Simulation summary

- H interstitial in low-density amorphous InGaZnO₄ (4.75 g/cm³), sample #4, 168 atoms: r²SCAN (remark: a learned potential made the glass; the activation energy is too high, to judge by measurements) long-range migration barrier from the deepest site (charge +1) 1.47 eV
- V_O in a-In-Ga-O (In:Ga = 1:5), sample #5, 180 atoms: r²SCAN (remark: a learned potential made the glass; not checked against measurements) long-range migration barrier from the deepest site (charge +2) 1.40 eV
- oxygen vacancy in amorphous In–Ga–Zn–O (In:Ga:Zn = 3:1:1), sample #1, 168 atoms: HSE (remark: a learned potential made the glass; not checked against measurements) long-range migration barrier from the deepest site (charge +2) 1.55 eV
- interstitial H in amorphous In-Ga-Zn oxide (In:Ga:Zn = 4:1:1), 174-atom sample no. 4: DD-PBE0 (remark: a learned potential made the glass; the activation energy is too high, to judge by measurements) long-range migration barrier from the deepest site (charge +1) 1.48 eV